First-principles data

tetragonal CaCoP (P4/nmm) | r2SCAN+rVV10 | layer thickness between outermost nuclei: 4.93 Å | layer strain when freed: -2.6 % | layer spacing in the crystal: 7.96 Å | shortest contact between layers: 4.11 Å
monoclinic Ba2P2Se6 (P21/c), N_Se, 4e Wyckoff site, (x, y, z) = (0.15, 0.2, 0.96) | r2SCAN+rVV10 with HSE06 band edges | zero phonon line (electron capture at charge 0): 2.23 eV | relaxation energy (electron capture at charge 0): 0.79 eV | mean phonon energy (electron capture at charge 0): 40 meV | classical barrier to nonradiative capture (electron capture at charge 0): 0.66 eV | emission peak if radiative (electron capture at charge 0): 1.44 eV | emission width at 300 K (electron capture at charge 0): 0.52 eV